{"formula": "ordered InAs0.125P0.125Sb0.75", "sg": "Imm2, no. 44", "xc": "r2SCAN meta-GGA", "mixing energy relative to In4AsSb3 and In4PSb3 in the Amm2 structure [meV atom⁻¹]": 0.173}